Relaxed structures from a DFT study of the aqueous oxidation of the Si-Ge bond of Si(GeH3)2(OH)-GeH3 (a cluster model of SiGe) by H2O2 with F⁻; 3 further explicit waters, its parts already together, multistep oxidation

They can include metastable forms and fragments. Learned potentials proposed many of the starting structures.

The reactants' complex (1 F, 3 Ge, 18 H, 6 O and 1 Si atoms, charge -1, singlet), relaxed in B3LYP-D4 in a continuum of water:
29
pbc="F F F"
O -0.138 0.449 0.993
Si -1.396 0.075 -0.04
Ge -0.643 -1.098 -1.993
Ge -2.562 2.053 -0.732
Ge -2.883 -1.33 1.199
O 1.225 -2.447 1.377
O 1.122 -1.445 2.411
F 2.06 1.266 0.046
O 3.22 0.56 2.391
O 1.32 2.708 -2.035
O 2.777 -1.213 -0.446
H 0.353 2.731 -1.981
H -0.103 -2.503 -1.654
H -1.829 -1.271 -2.967
H 0.469 -0.327 -2.736
H -3.804 1.673 -1.567
H -3.038 2.881 0.482
H -1.681 2.976 -1.606
H -3.404 -0.618 2.466
H -4.101 -1.706 0.328
H -2.184 -2.635 1.636
H 1.829 -2.019 0.703
H 2.649 -0.221 2.53
H 2.874 0.926 1.546
H 0.714 0.827 0.599
H 1.599 2.169 -1.253
H 0.551 -0.75 1.98
H 2.524 -0.257 -0.341
H 2.481 -1.457 -1.336

The products' complex (1 F, 3 Ge, 18 H, 6 O and 1 Si atoms, charge -1, singlet), relaxed in B3LYP-D4 in a continuum of water:
29
pbc="F F F"
O -0.179 0.984 -1.947
Si -1.178 -0.092 -1.215
Ge -2.988 0.979 -0.061
Ge -2.009 -1.499 -2.972
Ge 0.85 -2.34 -0.223
O 0.216 2.821 1.878
O -0.382 -0.991 -0.078
F 1.254 2.475 -0.533
O 3.091 0.806 0.195
O -0.189 0.088 2.51
O 2.57 -0.086 2.721
H 0.381 1.611 -1.372
H -4.015 1.531 -1.077
H -2.538 2.16 0.825
H -3.74 -0.026 0.842
H -2.956 -2.588 -2.422
H -2.805 -0.678 -4.011
H -0.866 -2.216 -3.727
H 1.955 -1.845 -1.167
H 1.334 -2.557 1.212
H 0.091 -3.546 -0.797
H 0.003 1.898 2.138
H 2.386 1.452 -0.1
H 0.595 2.726 0.969
H 3.027 0.064 -0.424
H -0.335 -0.3 1.621
H 0.779 -0.034 2.658
H 2.782 0.214 1.799
H 2.869 -1.007 2.758

An intermediate (1 F, 3 Ge, 18 H, 6 O and 1 Si atoms, charge -1, singlet), relaxed in B3LYP-D4 in a continuum of water:
29
pbc="F F F"
O -0.346 -1.522 0.489
Si 0.074 0.049 1.006
Ge 2.131 -0.927 2.045
Ge 1.368 1.733 -0.167
Ge -0.902 0.782 3.073
O -1.33 0.726 -0.101
O -2.518 -0.121 -0.231
F -2.307 2.933 0.131
O 1.271 -2.489 -1.486
O -2.346 -0.531 -2.861
O 0.351 -0.606 -3.26
H -1.248 -1.534 0.109
H 3.216 -1.407 1.027
H 1.892 -2.189 2.934
H 2.923 0.038 2.982
H 2.491 2.267 0.758
H 0.637 2.974 -0.739
H 2.095 1.076 -1.372
H -2.347 1.329 2.951
H -0.054 1.912 3.709
H -0.949 -0.354 4.128
H -1.873 2.021 0.051
H -2.531 -0.26 -1.223
H 0.708 -2.204 -0.724
H 2.179 -2.313 -1.196
H -1.367 -0.536 -3.031
H -2.691 0.203 -3.393
H 0.741 0.231 -2.964
H 0.731 -1.284 -2.645

An intermediate (1 F, 3 Ge, 18 H, 6 O and 1 Si atoms, charge -1, singlet), relaxed in B3LYP-D4 in a continuum of water:
29
pbc="F F F"
O -0.249 0.89 1.091
Si -1.249 0.116 -0.044
Ge -0.318 -0.577 -2.153
Ge -1.781 2.423 -0.966
Ge -3.58 -0.331 0.351
O 3.537 -0.995 -0.06
O 3.476 -0.03 1.01
F -0.821 -1.476 0.711
O 2.017 1.942 -0.03
O 1.399 -0.506 2.829
O 1.54 -2.714 0.461
H 0.225 0.298 1.725
H 0.01 -2.085 -2.317
H -1.267 -0.205 -3.321
H 1.005 0.183 -2.438
H -2.364 3.436 0.078
H -0.571 3.221 -1.559
H -2.828 2.496 -2.127
H -3.94 -1.767 0.817
H -4.161 0.628 1.423
H -4.406 -0.066 -0.934
H 2.773 -1.608 0.142
H 2.984 0.735 0.586
H 1.92 1.808 -0.986
H 1.148 1.653 0.348
H 1.207 -1.454 2.885
H 2.184 -0.447 2.237
H 0.667 -2.265 0.546
H 1.444 -3.303 -0.302

An intermediate (1 F, 3 Ge, 18 H, 6 O and 1 Si atoms, charge -1, singlet), relaxed in B3LYP-D4 in a continuum of water:
29
pbc="F F F"
O -1.229 -0.979 0.089
Si 0.057 -1.793 0.717
Ge 1.385 -0.421 2.172
Ge 1.061 -3.018 -1.08
Ge 2.72 0.626 -1.592
O -1.142 0.696 -2.042
O -0.32 1.784 -1.575
F -0.562 -2.938 1.727
O -0.779 2.643 1.017
O -3.753 1.486 -1.074
O -2.623 0.754 1.474
H -1.779 -0.379 0.682
H 1.71 0.947 1.549
H 0.6 -0.187 3.483
H 2.706 -1.133 2.522
H 2.466 -3.513 -0.692
H 0.177 -4.253 -1.369
H 1.153 -2.17 -2.359
H 3.915 1.543 -1.052
H 3.538 0.033 -2.831
H 3.027 -0.597 -0.616
H -1.121 0.049 -1.287
H 0.638 1.423 -1.65
H 0.041 2.454 1.499
H -0.602 2.333 0.096
H -2.911 1.283 -1.529
H -3.565 1.247 -0.145
H -2.843 0.584 2.403
H -1.963 1.499 1.466
